Calculations on an O atom (bonded to 2 In and 1 Ga at 1.85 to 2.25 Å) in non-crystalline InGaZnO4 (defect-free, melt-quenched sample 5) with LAK on r2SCAN geometries (remark: such values missed their lab check; a learned potential made the glass) yield a C_Q (e²qQ/h) of ¹⁷O of -3.96 MHz.